Simulation summary

- monoclinic CdUO8Te2 in C2/m, #12: r²SCAN + SOC valence-band spin-splitting energy 0.00 meV, valence-band spin-splitting constant 0.00 eV Å, CB spin splitting 0.00 meV, conduction-band spin-splitting coefficient α 0.00 eV Å
- AgC5O3NH4S in C2: r²SCAN + SOC valence-band spin-splitting energy 2 meV, CB spin splitting 0.00 meV
- triclinic C18H16CdN14O2 in P-1, #2: r²SCAN + SOC valence-band spin-splitting energy 0.00 meV, valence-band spin-splitting constant 0.00 eV Å, CB spin splitting 0.00 meV, conduction-band spin-splitting coefficient α 0.00 eV Å
- orthorhombic C8H6Br2O in P212121, #19: r²SCAN + SOC valence-band spin-splitting energy 8 meV, valence-band spin-splitting constant 0.05 eV Å, CB spin splitting 0.00 meV
- orthorhombic Be2PN3 in Cmc21, #36: r²SCAN + SOC valence-band spin-splitting energy 1 meV, CB spin splitting 0.00 meV
- orthorhombic NaH2PO4·H2O in Pna21, #33: r²SCAN + SOC valence-band spin-splitting energy 1 meV, CB spin splitting 0.00 meV
- monoclinic ThPb2F8 in C2/m, #12: r²SCAN + SOC valence-band spin-splitting energy 0.00 meV, valence-band spin-splitting constant 0.00 eV Å, CB spin splitting 0.00 meV, conduction-band spin-splitting coefficient α 0.00 eV Å
- orthorhombic CaNaRb2Cl5 in Cmcm, #63: r²SCAN + SOC valence-band spin-splitting energy 0.00 meV, valence-band spin-splitting constant 0.00 eV Å, CB spin splitting 0.00 meV, conduction-band spin-splitting coefficient α 0.00 eV Å
- tetragonal Pb2OF2 in P42/nmc, #137: r²SCAN + SOC valence-band spin-splitting energy 0.00 meV, valence-band spin-splitting constant 0.00 eV Å, CB spin splitting 0.00 meV, conduction-band spin-splitting coefficient α 0.00 eV Å
- monoclinic zinc diarsenide: r²SCAN + SOC valence-band spin-splitting energy 0.00 meV, valence-band spin-splitting constant 0.00 eV Å, CB spin splitting 0.00 meV, conduction-band spin-splitting coefficient α 0.00 eV Å
- trigonal RhNa2O2F in P-3m1, #164: r²SCAN + SOC valence-band spin-splitting energy 0.00 meV, valence-band spin-splitting constant 0.00 eV Å, CB spin splitting 0.00 meV, conduction-band spin-splitting coefficient α 0.00 eV Å
- C15H13N3O4 in P21: r²SCAN + SOC valence-band spin-splitting energy 0.00 meV, CB spin splitting 0.00 meV
- triclinic Ti5Pb5O14 in P1, #1: r²SCAN + SOC valence-band spin-splitting energy 18 meV, CB spin splitting 2 meV
- monoclinic TiCuTlTe3 in P21/m, #11: r²SCAN + SOC valence-band spin-splitting energy 0.00 meV, valence-band spin-splitting constant 0.00 eV Å, CB spin splitting 0.00 meV, conduction-band spin-splitting coefficient α 0.00 eV Å
- triclinic C7H5ClN4 in P-1, #2: r²SCAN + SOC valence-band spin-splitting energy 0.00 meV, valence-band spin-splitting constant 0.00 eV Å, CB spin splitting 0.00 meV, conduction-band spin-splitting coefficient α 0.00 eV Å
- rhombohedral NaSeH in R3m, #160: r²SCAN + SOC valence-band spin-splitting energy 0.00 meV, CB spin splitting 0.00 meV, conduction-band spin-splitting coefficient α 0.16 eV Å